Computed values

amorphous SiO2 with 4.1 OH/nm², reaction O-H* + Mo(NtBu)2(NMe2)2 → O-Mo(NtBu)2(NMe2)* + HNMe2 (Mo(NtBu)2(NMe2)2 = bis(tert-butylimido)bis(dimethylamido)molybdenum) at a full inhibitor layer of acetic acid (bound by AcOH + OH* → C2H3O2* + H2O; 3.4 per nm²), less one molecule per cell,, 1.45 nm² cell by r2SCAN+rVV10 (remark: an unconfirmed saddle; one patch of a glass that a learned potential made; the slab has a lower form) → Bader charge of the reacting O atom at the transition state -1.55 e, Bader charge of the reacting H atom at the transition state 0.58 e, Bader charge of the reacting Mo atom at the transition state 2.25 e, Bader charge of the reacting N atom at the transition state -1.19 e
hydroxylated bixbyite In2O3(111) (3.4 bridging OH nm⁻²), reaction OH* + EtSH → SEt* + H2O (surface group's replacement), 1.78 nm² cell by r2SCAN+rVV10 (remark: the saddle covers only a later part of the step) → Bader charge of the reacting O atom at the transition state -1.24 e, Bader charge of the reacting S atom at the transition state -0.60 e, Bader charge of the reacting H atom at the transition state 0.59 e
bare monoclinic HfO2(-111), reaction AlMe3 → AlMe2* + Me* (dissociative adsorption), 1.31 nm² cell by r2SCAN+rVV10 (remark: charges from the smooth valence density) → Bader charge on the reacting O atom in the transition state -1.41 e, Bader charge on the reacting Hf atom in the transition state 2.62 e, Bader charge on the reacting Al atom in the transition state 2.38 e, Bader charge on the reacting C atom in the transition state -0.55 e
amorphous Al2O3 with 7.2 OH/nm², reaction SiMe2(C2H4CF3)(NMe2) → SiMe2(C2H4CF3)* + NMe2* (SiMe2(C2H4CF3)(NMe2) = (dimethylamino)dimethyl(3,3,3-trifluoropropyl)silane), 1.11 nm² cell by r2SCAN+rVV10 (remark: crowded by its periodic images; one patch of a glass that a learned potential made; other bonds change too; the slab has a lower form) → Bader charge of the reacting O atom at the transition state -1.56 e, Bader charge of the reacting Al atom at the transition state 2.58 e, Bader charge of the reacting Si atom at the transition state 2.95 e, Bader charge of the reacting N atom at the transition state -1.38 e
hydroxylated monoclinic ZrO2(-111) with 4.5 bridging OH nm⁻², reaction O-H* + Ru(EtCp)2 → O-Ru(EtCp)* + EtCpH (Ru(EtCp)2 = bis(ethylcyclopentadienyl)ruthenium) at a full inhibitor layer of 3-hexyne (bound by hexyne + H* → C6H11*; 3.0 per nm²), less one molecule per cell,, 1.33 nm² cell by r2SCAN+rVV10 (remark: the reference layer relaxed to a lower form) → Bader charge of the reacting O atom at the transition state -1.25 e, Bader charge of the reacting H atom at the transition state 0.11 e, Bader charge of the reacting Ru atom at the transition state 0.78 e, Bader charge of the reacting C atom at the transition state -0.04 e
β-Si3N4(0001) with mixed OH/NH termination (6.0 and 6.0 groups per nm², respectively), reaction O-H* + HfCp2Me2 → O-Hf(C5H5)2Me* + CH4 (HfCp2Me2 = bis(cyclopentadienyl)dimethylhafnium), 1.50 nm² cell by r2SCAN+rVV10 (remark: the slab has a lower form) → Bader charge of the reacting O atom at the transition state -1.53 e, Bader charge of the reacting H atom at the transition state 0.44 e, Bader charge of the reacting Hf atom at the transition state 2.17 e, Bader charge of the reacting C atom at the transition state -0.49 e